Simulation summary

rhombohedral LiGdN2H2 in R-3m, no. 166 by r2SCAN+rVV10 => density 5.53 g/cm³, energy above competing phases 90 meV/atom, cohesive energy 4.28 eV/atom
monoclinic CuMg9O10 in C2/m, no. 12 by r2SCAN meta-GGA => density 3.94 g/cm³, energy above competing phases 28 meV/atom, cohesive energy 5.11 eV/atom